First-principles data

When Ru substituting for Rh in Heusler Rh2CuSn (Fm-3m) (1 in 16) is calculated with SG4, the density of states within about 0.4 eV of the Fermi energy is 0.593 states/eV per atom.
We ran revTPSS on a neutral Bi-on-Ag antisite defect in AgBi6Pt (R-3, no. 148) (supercell of 32 atoms) and found that its density of states within about 0.4 eV of the Fermi energy is 0.525 states/eV per atom.
When the (110) facet of ClNaO2 (C2/c, no. 15) (12.9 Å thin film) is calculated with DFT-HSE06, the electron affinity χ is 1.34 eV.
When Sb substituting for Zn (next to 4 Te) in Hg2Zn2STe3 (Cm) (1 in 8) is calculated with r²SCAN+D3(BJ) (remark: doubtful: it includes the strain energy of another functional's geometry), the ΔE_sub is 2.76 eV.
When the (110) surface of PbClBr (Pnma) (5.9 Å film) is calculated with DFT-HSE06, the calculated Eg^dir is 4.438 eV.
We ran DFT-r2SCAN on a neutral Al-on-Fe antisite defect in Al5Fe (I4/mcm, no. 140) (supercell of 24 atoms) and found that its density of states within about 0.4 eV of the Fermi energy is 0.370 states/eV per atom.
We ran DFT (LDA) on the (11-20) facet of Cu6Zn (R-3, no. 148) (10.1 Å thin film) and found that its vacuum work function is 4.78 eV.
We ran DFT-r2SCAN on AgAlO8Se2 (C2/m, no. 12) and found that its atomic volume is 12.9 Å^3/atom.
When the (010) surface of CdZn4Te5 (Cm) (4.3 Å film) is calculated with r²SCAN+D4, the calculated VBM–CBM gap is 2.72 eV.
When neutral interstitial Cl in haydeeite (Cl2Cu3H6MgO6) (supercell of 36 atoms) is calculated with HISS (remark: doubtful), the calculated widest band gap in the vicinity of the Fermi level is 4.327 eV.
We ran DFT-PBEsol on a neutral Nb-on-Fe antisite defect in FeNb2PtSn2 (I-42d, no. 122) (supercell of 24 atoms) (remark: doubtful: the moment doesn't fit the electron count, so bands are partly filled on this k-mesh) and found that its net spin magnetisation per cell is 1.786 μ_B and its maximum local spin moment is 0.288 μ_B.
When YAgSSe (P21) is calculated with optPBE-vdW, the transverse wave speed cT in a polycrystalline solid is 2.270 km s⁻¹ and the θD from elastic constants is 263.0 K.
We ran DFT-HSE06 on a Bi substitutional on As (8-fold site) in NbAs2 (niobium diarsenide) (C2/m, no. 12) (sublattice concentration 1/24) and found that its calculated highest occupied to lowest unoccupied eigenvalue gap is 0.000 eV.
We ran DFT-r2SCAN on Ti6PdSb (Pm-3) and found that its B0 is 134 GPa.
When FeMnPtTi (F-43m, no. 216) is calculated with DFT (LDA), the magnetic moment per atom is 1.22 μB/atom.
We ran DFT-r2SCAN on the (10-10) surface of NiRhF6 (R-3) (5.7 Å film) and found that its electron affinity χ is 7.72 eV.
When a neutral missing Ni atom (13-fold site) in CIn2Ni6 (P4/mmm, no. 123) (relative to the pure elements, supercell of 36 atoms) is calculated with r²SCAN+rVV10, the formation energy E_f is 1.13 eV.
We ran DFT-r2SCAN on AcAs2Li3 (C2/m, no. 12) and found that its B0 is 51 GPa.
We ran DFT-PBEsol on the (10-10) facet of Ga2RuY6 (P-62m, no. 189) (6.7 Å thin film) and found that its vacuum work function is 3.14 eV.
When a two-dimensional structure of HgSe2Te (C2/m, no. 12) (number of layers: 2) is calculated with HSE06+D3, the calculated VBM–CBM gap is 1.37 eV.
We ran DFT-HSE06 on a neutral Ti-on-Pd antisite defect in Ir2PdTi3 (P4/mmm, no. 123) (relative to the pure elements, supercell of 24 atoms) (remark: doubtful: it includes the strain energy of another functional's geometry) and found that its formation energy E_f is 1.20 eV.
We ran DFT-HSE06 on the (100) facet of As2CuU (P4/nmm, no. 129) (7.8 Å thin film) (remark: doubtful: it includes the strain energy of another functional's geometry) and found that its surface formation energy is 1.21 J/m².
We ran DFT-HSE06 on Ba3Zn2Pb4 (C2/m) and found that its density of states within about 0.4 eV of the Fermi energy is 0.217 states/eV per atom.
We ran HSEsol on the (11-20) facet of Co4Pd (R-3m, no. 166) (6.3 Å thin film) (remark: doubtful: it includes the strain energy of another functional's geometry) and found that its surface formation energy is 1.86 J/m².